Computed values

Within DFT-r2SCAN, AgMgF6 (P-31c) is found to have an effective mass of conduction electrons within the a–b plane of 15 m₀ and an electron effective mass m_e* along the c direction of 9.3 m₀.
TlNi2SbO6 (R3) was studied in r²SCAN+U, where its volume equals 11.4 Å³ per atom.
Within DFT-r2SCAN, the 121Sb Mössbauer spectrum of CrSbTe (P213) is found to have a Sb Mössbauer shift δ (w.r.t. InSb) of -0.57 mm/s, a Sb quadrupole coupling constant of -20.67 mm/s, a principal component of the electric field gradient at the antimony site of 47.1 ×10²¹ V/m² and an asymmetry parameter of the electric field gradient at Sb of 0.00.
langasite-type Sr3Al3NbSi2O14 was studied in DFT-r2SCAN, where its number of electrons in occupied 2p states per O atom equals 5.2 and its centroid of the occupied O 2p PDOS (E_VBM = 0) equals -2.09 eV.
Na2Ag2HfSe4 (C2/m) was studied in DFT-r2SCAN, where its splitting of the top two valence bands equals 0.37 eV.
KCoTaS3 (P2_1/m) was studied in DFT-r2SCAN, where its site-resolved magnetic moment (Co) equals 1.47 Bohr magnetons and its site-resolved magnetic moment (Ta) equals -0.19 Bohr magnetons.
Within DFT-r2SCAN, Rb4AcPa3O12 (Im-3m) is found to have a site-resolved magnetic moment (Ac) of 0.03 Bohr magnetons.
Zr2NiAl5 (Pbam) was studied in DFT-r2SCAN, where its average net Bader charge per Zr atom equals 0.92 e, its average net Bader charge per Ni atom equals -1.24 e and its average net Bader charge per Al atom equals -0.12 e.